DFT results

- h-BN [P63/mmc], C on B's site, at the measured lattice, charge 0, spin 1/2, about C3v symmetry: PBEsol on HSE06 geometries total spin population on the B atoms 0.35 electrons, total spin population on the C atoms 0.47 electrons, total spin population on the N atoms 0.18 electrons
- zinc blende Si₀.₅Ge₀.₅, defect pair of a Si vacancy and a B substitutional on Ge, ordered alloy phase, defect charge -1, spin quantum number 1, local symmetry close to C_3v: r2SCAN on HSE06 geometries (remark: the ground state is unsure) total spin population on the B atoms 0.00 electrons, total spin population on the Ge atoms 1.32 electrons, total spin population on the Si atoms 0.68 electrons
- Si (silicon), defect pair of substitutional In and substitutional B, defect charge -1, electron spin 1/2, point symmetry close to C_3v: r2SCAN on HSE06 geometries total spin population on the B atoms 0.28 electrons, total spin population on the In atoms 0.10 electrons, total spin population on the Si atoms 0.62 electrons
- beta-silicon nitride, defect pair of a B substitutional on Si and a B substitutional on Si, net charge -1, electron spin 1/2, roughly Cs local symmetry: r2SCAN on HSE06 geometries total spin population on the B atoms -0.03 electrons, total spin population on the N atoms 1.02 electrons, total spin population on the Si atoms 0.00 electrons
- alpha-quartz silica, B substitutional on Si, charge state 0, total spin 1/2, approximate point group C1: r2SCAN on HSE06 geometries total spin population on the B atoms 0.00 electrons, total spin population on the O atoms 1.01 electrons, total spin population on the Si atoms -0.01 electrons
- monoclinic hafnium oxide [P2₁/c], B interstitial, charge state -2, total spin 1/2, approximate point group C1: hybrid DFT (HSE06) (remark: this charge is never the stable one) total spin population on the B atoms 0.44 electrons, total spin population on the Hf atoms 0.26 electrons, total spin population on the O atoms 0.30 electrons
- 4H-SiC [P63mc], B on Si's site next to interstitial C, 4H polytype, charge 0, spin 1/2, on the hexagonal site of Si, about Cs symmetry: PBEsol on HSE06 geometries total spin population on the B atoms 0.00 electrons, total spin population on the C atoms 0.74 electrons, total spin population on the Si atoms 0.26 electrons
- GaN (gallium nitride), defect pair of interstitial N and a B substitutional on Ga, charge q = +1, electron spin 1, symmetry ≈ Cs: hybrid DFT (HSE06) total spin population on the B atoms 0.06 electrons, total spin population on the Ga atoms 0.11 electrons, total spin population on the N atoms 1.83 electrons